DFT results

WReSe4 (P-6m2) (at 3 GPa) was studied in PBE+D3(BJ), where its atomic volume equals 18.6 Å3/atom.
Within rSCAN, Cl3Cs2I3Pb (R3m) (remark: doubtful: it includes the strain energy of another functional's geometry) is found to have a formation energy per atom of -1.32 eV atom⁻¹.
ZrGeSiO6 (P2) was studied in LDA, where its me* equals 0.76 m0.
Within GGA-PBE, Ge4Ni3Pt (Pm) (remark: doubtful: it includes the strain energy of another functional's geometry) is found to have a formation energy per atom of -0.33 eV atom⁻¹.